Calculations on Ba2SrAs2 (P-3m1) with RPA@r2SCAN (remark: doubtful: it includes the strain energy of another functional's geometry) yield a mixing enthalpy with respect to P-3m1 Sr3As2 and P-3m1 Ba3As2 of 32.72 meV/atom. Calculations on trigonal BaSr2As2 (P-3m1, No. 164) with N12 (remark: doubtful: the cell and its end members may not have kept one structure) yield a mixing enthalpy with respect to P-3m1 Sr3As2 and P-3m1 Ba3As2 of -17.03 meV/atom.